First-principles data

With DFT (PBEsol), we obtain for SrAu2Sn2 (P21/m) a ΔHf of -0.59 eV/atom.
Calculations on TaNiAl2 (No. 123) with DFT (PBEsol) yield a room-temperature resistivity of 16.3 uOhm cm.
With r2SCAN meta-GGA, we obtain for V2CSn (No. 166) a ΔHf of -0.39 eV/atom.
With AM05, we obtain for MoPd5 (No. 189) a N(E) within ~0.2 eV of EF of 0.992 states/eV per atom.
With r2SCAN meta-GGA, we obtain for Zr2AgZn6 (No. 191) a ΔHf of -0.21 eV/atom.
Calculations on Sc2N (No. 166) with r2SCAN+D3(BJ) yield a calculated band gap of 0.00 eV.
With RPA@r2SCAN, we obtain for LiAuO2 (No. 12) a ΔHf of -0.89 eV/atom.
With r2SCAN meta-GGA, we obtain for Ti2TaBi (P4/mmm) a lattice constant a of 3.504 angstrom, a lattice parameter c of 6.124 angstrom, a calculated density of 10.72 g/cc and a mean nearest-neighbour distance of 2.891 angstrom.